compound & space group & system & method & specific surface energy [J/m²] \\
\hline
monoclinic Al3As3GaP & Cm, no. 8 & (010) surface, thickness t = 10.0 Å & DFT (PBE) & 0.71 \\